{"compound": "Ti3TaO", "space_group": "Pm-3m", "system": "partner: Mg(0001)", "method": "DFT-r2SCAN", "work of adhesion Wad on Mg(0001) (r2SCAN) [J m-2]": 2.52, "adhesion-to-cohesion ratio for contact with magnesium (0001) at the r²SCAN level": 2.06}
{"compound": "Sc2B2O", "space_group": "R-3m", "system": "partner: Mg(0001)", "method": "DFT-r2SCAN", "work of adhesion Wad on Mg(0001) (r2SCAN) [J m-2]": 1.99, "adhesion-to-cohesion ratio for contact with magnesium (0001) at the r²SCAN level": 1.63}
{"compound": "Sc3B4O", "space_group": "R-3m", "system": "partner: Mg(0001)", "method": "DFT-r2SCAN", "work of adhesion Wad on Mg(0001) (r2SCAN) [J m-2]": 1.91, "adhesion-to-cohesion ratio for contact with magnesium (0001) at the r²SCAN level": 1.56}
{"compound": "LaMg2Si2", "space_group": "P4/mmm", "system": "partner: Mg(0001), face: (0 0 1)", "method": "DFT-r2SCAN", "work of adhesion Wad on Mg(0001) (r2SCAN) [J m-2]": 1.67, "adhesion-to-cohesion ratio for contact with magnesium (0001) at the r²SCAN level": 1.36}